Formula	System	Theory	Remark	Result
4H-SiC	complex formed by interstitial C and P incorporated on the Si sublattice, 4H polytype, charge state +1, point group Cs	RPBE at r²SCAN's lattice	the ground state's spin is unsure	C–C bond length at the defect 1.365 Å; defect bond length d_P-C (shortest) 1.708 Å
α-Al2O3	complex formed by C incorporated on the O sublattice and C incorporated on the Al sublattice, C1 geometry, q = -3	HSE06 at r²SCAN's lattice	-	C–C bond length at the defect 1.244 Å